DFT results

Q: What does LAK on r2SCAN geometries give for a Ga atom (neighbours O at 1.84, 1.85, 1.86 and 1.95 Å; nearest metal Ga at 2.94 Å; 2.07 Å from the defect) at an O vacancy (charge +1; the missing O was bonded to 4 Ga; nearest metals Ga at 1.7 Å, Ga at 2.1 Å, Ga at 2.2 Å, Ga at 2.3 Å and Ga at 3.3 Å) in amorphous Ga2O3 (remark: not checked against measurements; a learned potential made the glass; the isotropic part lacks core polarization; this form is never the stable one in HSE06)?
A: The ⁶⁹Ga isotropic HFC constant is 97.0 MHz, the principal ⁶⁹Ga hyperfine coupling constant of smallest magnitude is 84.0 MHz, the gallium-69 principal hyperfine parameter A of intermediate magnitude is 86.0 MHz and the principal value of A(⁶⁹Ga) with the largest magnitude is 122 MHz.

Q: What does r2SCAN+rVV10 give for Mo on S's site in free-standing monolayer MoS2 (2H) under 4% biaxial tension (remark: such values missed their lab check)?
A: The (+1/0) defect level above the top of the valence band is -0.26 eV, the (+1/0) defect level below the bottom of the conduction band is 1.14 eV, the CTL (+1/0) w.r.t. vacuum is -6.17 eV, the (0/-1) defect level above the top of the valence band is 0.90 eV, the (0/-1) defect level below the bottom of the conduction band is -0.02 eV and the CTL (0/-1) w.r.t. vacuum is -5.00 eV.

Q: What does HSE06 on r2SCAN geometries give for an O atom (bonded to 2 In and 1 Ga; 3.18 Å from the defect) at an O vacancy (charge +2; the missing O was bonded to 3 In and 1 Ga; nearest metals In at 2.2 Å, In at 2.3 Å, In at 2.4 Å, Ga at 2.4 Å and In at 3.1 Å) in amorphous oxide with a metal composition of In:Ga:Zn = 4:1:1 (remark: such values missed their lab check; a learned potential made the glass)?
A: The ¹⁷O quadrupole coupling constant (C_Q) is 5.42 MHz.

Task: estimate the rev-vdW-DF2//r2SCAN+rVV10 result for the reaction Hf(NMe2)4 → Hf(NMe2)3* + NMe2* (Hf(NMe2)4 = tetrakis(dimethylamido)hafnium) at a full inhibitor layer of pyridine (bound by pyridine → C5H4N* + H*; 3.8 per nm²), less one molecule per cell, on clean C54-TiSi2(001) (supercell area of 1.57 nm²) (remark: not checked against measurements; an unconfirmed saddle; the inhibitors move aside, over an unknown barrier; the slab has a lower form).
Answer: ΔE‡ relative to the separated reactants 2.08 eV, activation energy from the adsorbed state 2.91 eV and shift of the transition-state energy by the inhibitor, inhibited less uninhibited surface, each at its best site 4.69 eV

Q: What does RPBE//r2SCAN+rVV10 give for the reaction Hf* + 4 F* + 2 Sn(acac)2(g) → Hf vacancy + HfF2(acac)2(g) + 2 SnF(acac)(g) at a top Hf atom (originally bonded to 6 F) on amorphous HfF4 (cell area 1.39 nm²) (remark: r2SCAN+rVV10 missed its lab check on which materials etch; one site of one small amorphous model)?
A: The overall reaction energy per atom removed is -0.24 eV.

Q: What does r2SCAN + Boltzmann transport with a constant mean free path give for beta-Ta2H (No. 21) (r²SCAN geometry, a < b < c setting) (remark: not checked against measurements)?
A: The transverse ordinary magnetoresistance Δρ/ρ0 (three-axis mean, B × mean free path = 100 T·nm) is 0.47 %, the transverse ordinary magnetoresistance Δρ/ρ0 (three-axis mean, B × mean free path = 1000 T·nm) is 18 %, the longitudinal orbital MR ratio [ρ(B) − ρ(0)]/ρ(0) at Bℓ = 100 T nm, three-axis mean is 0.17 % and the longitudinal orbital MR ratio [ρ(B) − ρ(0)]/ρ(0) at Bℓ = 1000 T nm, three-axis mean is 7.5 %.

Task: estimate the r2SCAN+rVV10 result for ZrO2 (polar orthorhombic Pca2₁) doped with Mg on 3.12% of the cation sublattice and charge-balanced by vacancies on 1.56% of O sites (cell and ions relaxed to zero stress, single Zr31MgO63 SQS cell) (remark: not checked against measurements).
Answer: average ion-clamped dielectric constant ε∞ 4.98

Q: What does r2SCAN+rVV10//rev-vdW-DF2 give for H2 on Ru(10-15) in the presence of preadsorbed EtCp (2.4 ligands/nm²) (A = 1.69 nm²) (remark: the same calculation in rev-vdW-DF2 missed its lab check on clean surfaces; it may split as it lands; the clean surface's cell may differ in width)?
A: The adsorption energy relative to that on the clean surface (positive = destabilized) is 0.38 eV.

Task: estimate the rev-vdW-DF2//r2SCAN+rVV10 result for the reaction Ta(NtBu)(NMe2)3 → TaC10H27N4* (in which the surface's N-Si bond parts; Ta(NtBu)(NMe2)3 = (tert-butylimido)tris(dimethylamido)tantalum) on NH2/NH-terminated amorphous Si3N4 (4.3 NH2/nm², 4.3 NH/nm²) (supercell area of 1.16 nm²) (remark: r2SCAN+rVV10 missed its lab check on barriers; its edge-sharing tetrahedra may be unusually reactive; one patch of a glass that a learned potential made; the slab has a lower form).
Answer: ΔE‡ relative to the separated reactants 0.27 eV

Q: What does RPBE-D3//r2SCAN+rVV10 give for adsorbed OH on 4H-SiC(0001):H with every surface Si site bearing one H (molecular adsorbate, areal density 1.02 nm⁻²) (remark: not checked against measurements; a self-trapped state could be lower; the gap nearly closes, so it's sensitive to the cell and method; at best metastable, as a reacted form is lower in r2SCAN+rVV10)?
A: The adsorption energy (negative if bound) is -0.33 eV.

Q: What does PBE0-D3(BJ)/SMD//B3LYP-D4 give for the aqueous cleavage of the Ge-S bond of Ge(OH)3-SGeH3 (a cluster model of sulfur-passivated germanium) by acid hydrolysis with H3O⁺ (3 further explicit waters, etchant at 1 mol/L, an alternative to the lowest path found, associative path) (remark: this method missed its lab check; probably too high, as the hydronium must stay beside the bond)?
A: The maximum Gibbs energy rise from the reactants or any minimum to a later transition state at 25 °C is 100.0 kJ mol⁻¹.

Task: estimate the RPBE result for Ti (No. 194) (under uniaxial tension along [2-1-10], all other stress components relaxed) (remark: the same calculation in r2SCAN missed its lab check; in r2SCAN the structure is unstable, or nearly so, even before it's strained; sensitive to the electronic smearing; earlier instabilities weren't tested).
Answer: ideal tensile strength (first maximum of the true stress) 3.99 GPa

Q: What does rev-vdW-DF2 give for the reaction 3 MoH2Cp2(g) + SiH3CH3(g) → Mo3Si(s) + 31/5 CpH(g) + 12/5 H2(g) (remark: this method missed its lab check, putting depositions too far uphill)?
A: The ΔE_elec of reaction is 0.14 eV, the reaction free energy at 200 °C with each gas at 1 bar is -3.19 eV, the reaction free energy at 300 °C with each gas at 1 bar is -3.88 eV and the reaction free energy at 400 °C with each gas at 1 bar is -4.56 eV.

Task: estimate the DFT-r2SCAN result for Ge (No. 227) (one-dimensional strain normal to (111), laterally clamped) (remark: on a k-mesh that may miss the band edges).
Answer: theoretical bandgap under a tensile strain of 15% 0.00 eV, theoretical bandgap under a tensile strain of 18% 0.00 eV, theoretical bandgap under a tensile strain of 19.5% 0.00 eV and theoretical bandgap under a tensile strain of 21% 0.00 eV

Task: estimate the DFT-HSE06 result for As_i in C (No. 227) (+2 charge state with 1 unpaired e⁻) (remark: from a small supercell, whose images affect the defect strongly).
Answer: distance between As and its 4th closest C neighbour 1.77 Å and k_stretch(As–C) for the 4th nearest C 25.7 eV/Å²

Q: What does RPBE//r2SCAN+rVV10 give for the reaction O-Sn(NMe2)3* + H → O-Sn(NMe2)2* + HNMe2 (ligand's removal by a hydrogen atom; following O-H* + Sn(NMe2)4 → O-Sn(NMe2)3* + HNMe2; the grafted Sn is bonded to one O of the surface) on OH-terminated α-cristobalite SiO2(101), 4.9 single SiOH/nm² (surface supercell of 1.63 nm²) (remark: not checked against measurements; a barrierless path may exist; a lower path may exist; the surface has already gained unpaired spins)?
A: The activation barrier relative to the adsorbed state is 0.68 eV and the overall reaction barrier, maximum energy rise from any state to a subsequent state, including product desorption is 0.68 eV.

Task: estimate the r2SCAN + Boltzmann transport with a constant mean free path result for Zr3O (No. 167) (r2SCAN-relaxed structure) (remark: this method missed its lab check; the bands' parts of the mean Hall coefficient nearly cancel, so unequal scattering could change even its sign; so anisotropic that a polycrystal's value can lie far from the mean).
Answer: apparent Hall density at T = 295 K based on the magnitude of the average RH 1.33 ×10²² cm⁻³ and μH(295 K) per nm of mean free path 1.38 cm²/Vs

Task: estimate the rev-vdW-DF2 result for As in place of one Cu atom 2.1 Å below the Cu(111) surface.
Answer: As height above the topmost atoms of the clean surface -2.07 Å, shift of As from its lattice site 0.02 Å, nearest As–Cu separation 2.58 Å, Bader charge on As -0.21 e and greatest distance moved by a host atom 0.11 Å

Task: estimate the transition-state theory on optB88-vdW//r2SCAN+rVV10 result for the reaction C3H7Cl2OSi* + H2O → C3H8Cl2OSi + OH* at a full inhibitor layer of trichloro(propyl)silane (bound by Si(nPr)Cl3 + H* → SiC3H7Cl2* + HCl; 2.5 per nm²) on amorphous HfO2 with 6.7 OH per nm² (1.19 nm² cell, gas at 10 Pa) (remark: r2SCAN+rVV10 missed its lab check on layers' densities and losses; one patch of a glass that a learned potential made).
Answer: Arrhenius activation energy of the surface reaction starting from the adsorbed state at 250 °C 0.87 eV, base-10 logarithm of the unimolecular rate constant from the adsorbed state in s⁻¹ at 250 °C 3.3, log10 of the reverse rate constant in s⁻¹ at 250 °C 10.8, Arrhenius desorption energy E_des of the gaseous product, T = 250 °C 0.89 eV, log10 of the rate coefficient for desorption of the gaseous product in s⁻¹ at 250 °C 10.1 and decadic logarithm of the reaction probability per incident molecule at 250 °C -7.7

Task: estimate the RPBE//r2SCAN+rVV10 result for ethanol adsorbed on O-terminated TiN(111) with 1 ML O on the sites of the next N layer and H on 1/3 of the O atoms (supercell area of 0.93 nm²) (remark: not checked against measurements).
Answer: molecular E_ads, negative for exothermic adsorption -0.16 eV

Task: estimate the rev-vdW-DF2 result for the reaction Al(acac)I2* → Al(acac)I* + I* on Al-terminated θ-CuAl2(001) (acac: acetylacetonate) (remark: this method puts whole depositions too far uphill; an adsorbate has partly split; the surface itself rearranges).
Answer: reaction energy at infinite separation of the adsorbed species -0.15 eV

Task: estimate the CCSD(T)//ωB97X-D3(BJ) result for H⁻ production by DEA to gas-phase HfHF3 with HfF3 as the neutral fragment (remark: not checked against measurements).
Answer: 0 K thermochemical limit for the reaction 2.68 eV

Q: What does PBEsol ΔSCF on r2SCAN+rVV10 geometries give for a Ga atom (in C2H6Ga; bonded to 2 C, and to 2 O of the surface) of reacted GaMe3 (split into C2H6Ga (on O) and CH3 (on Zn)) on hydroxyl-covered wurtzite-type ZnO(0001) bearing 5.6 bridge-bonded OH groups per square nanometer (θ = 0.92 nm⁻²) (remark: its lab check passed, but had no case like this; the slab has an unscreened polarization field; the slab's own field lowers the top's lines by roughly 0.2 eV against the substrate's; its calibration, in a metal, may not carry over; other products may be lower)?
A: The Ga 2p3/2 core ionization energy (relative to the vacuum level of the surface with no adsorbate, calibrated using one experimental peak) is 1120.26 eV.

Q: What does PBEsol ΔSCF on r2SCAN geometries give for a Ti atom (bonded to 6 N at 2.07 to 2.17 Å; bonded to the added N; in the electrode's outer plane) at interstitial N (2.1 Å into the monoclinic HfO2(010) from the electrode's outer plane) in a stack of monoclinic HfO2(010) between TiN(001) electrodes (remark: atoms' shifts narrowly missed their lab check; one small model of the interface; the stack has a lower, rebuilt form; includes a wider rearrangement of the stack; atoms move off their sites)?
A: The Ti 2p3/2 binding energy relative to the Fermi level, calibrated to one measured line is 455.74 eV, the Ti 2p core-level shift relative to the mean binding energy inside the defect-free electrode is 0.22 eV, the Ti 2p core-level shift in the initial-state approximation, relative to the average for atoms inside the electrode in the absence of the defect is 0.26 eV and the final-state (FS) part of the titanium 2p photoemission shift from the average line inside the electrode before the defect is introduced is -0.04 eV.

Q: What does DFT-PBEsol give for the Σ11 (332)[1-10] symmetric tilt grain boundary in fcc Ag (remark: not checked against measurements)?
A: The separation energy is 1.67 J m-2.

Task: estimate the DD-PBE0 result for H_i in a-In-Zn-O (In:Zn = 1:1) (realization no. 2 of the 162-atom cell) (remark: a learned potential made the glass; not checked against measurements).
Answer: +1/-1 charge-state transition level measured downward from the CBM (each charge at its preferred site, non-hydride configurations excluded at -1) -0.83 eV and EC − ε(+1/-1) with each charge state at its lowest-energy site -0.41 eV

Q: What does transition-state theory on optB88-vdW//r2SCAN+rVV10 give for the reaction Hf(OiPr)4 → Hf(OiPr)3* + OiPr* (Hf(OiPr)4 = tetraisopropoxohafnium) at a full inhibitor layer of acetic acid (bound by AcOH → C2H3O2* + ½ H2; 7.4 per nm²), less one molecule per cell, on W (110), bare (10 Pa gas pressure, 1.48 nm² cell) (remark: not checked against measurements; a higher saddle may lie on the way; the inhibitors move aside, over an unknown barrier; the product can fall back, so it assumes a further step that takes 1 s; with estimated vibrations)?
A: The log10 of the net turnover frequency in s⁻¹ at 150 °C, neglecting competing reactions is -39.3, the log10 of the net turnover frequency in s⁻¹ at 250 °C, neglecting competing reactions is -32.9 and the log10 of the net turnover frequency in s⁻¹ at 350 °C, neglecting competing reactions is -29.4.

Task: estimate the LAK on r2SCAN geometries result for a Ga atom (bonded to 4 O at 1.80 to 1.89 Å) (the lower in coupling of 2 such) in indium gallium oxide (amorphous, 1 In per 1 Ga) (defect-free, melt-quenched sample 4) (remark: such values missed their lab check; a learned potential made the glass).
Answer: quadrupole interaction constant C_Q of the ⁷¹Ga nucleus -16.0 MHz

Q: What does HISS give for Ni_In in bixbyite In2O3 (In site, CN = 6 (O), d_avg = 2.18 Å, M = 1 μB (q = 0), 2 μB (q = -1)) (remark: the host also self-traps holes; such barriers missed their lab check, and real ones can be far lower)?
A: The Marcus barrier height for hole trapping at the defect with charge -1 is 0.02 eV.

Q: What does DFT-r2SCAN give for the O_i-Ga_Zn complex in InGaZnO4 (No. 10) (defect of net charge -1 at the O position 1.89–1.90 Å from 2 Ga atoms and 1.99–2.34 Å from 2 Zn atoms, row-wise Ga/Zn order) (remark: such values missed their lab check)?
A: The O 1s initial-state CLS (binding-energy scale, perfect-crystal reference) of one atom at a distance of 1.2 Å from the defect centre is -1.31 eV, the O 1s initial-state CLS (binding-energy scale, perfect-crystal reference) of one atom at a distance of 1.3 Å from the defect centre is -2.07 eV, the initial-state ΔEB(O 1s), defective minus perfect crystal, for a single atom 2.5 Å from the defect centre (lower signed value of 2 site types there) is -0.60 eV, the initial-state O 1s core-level shift (CLS, binding-energy scale) from pristine bulk for one atom in the shell 2.5 Å from the defect center, higher in value of the shell's 2 site classes is -0.04 eV, the initial-state ΔEB(O 1s), defective minus perfect crystal, for a single atom 2.8 Å from the defect centre (lower signed value of 2 site types there) is -0.80 eV and the initial-state O 1s core-level shift (CLS, binding-energy scale) from pristine bulk for one atom in the shell 2.8 Å from the defect center, higher in value of the shell's 2 site classes is -0.30 eV.

Q: What does DFT (LDA) give for Y-substituted polar orthorhombic HfO2 with Y on 6.25% of cation sites, having compensating vacancies on 1.56% and uncompensated vacancies on 1.56% of its O sites (zero stress, single Hf30Y2O62 SQS cell, homogeneous polarization switching with polar and spacer layers interchanged) (remark: the same calculation in r2SCAN+rVV10 missed its lab check; real films switch at far lower fields)?
A: The forward intrinsic coercive field (maximum-slope estimate from the switching path) is 13.5 MV/cm and the intrinsic switching field from the maximum slope of the energy path, backward is 9.3 MV/cm.

Task: estimate the PBE0-D3(BJ)//ωB97X-D3(BJ) result for the gas-phase dissociative electron attachment e⁻ + SeMe(NCO) → SeMe + NCO⁻ (remark: not checked against measurements).
Answer: 0 K thermochemical limit for the reaction -0.78 eV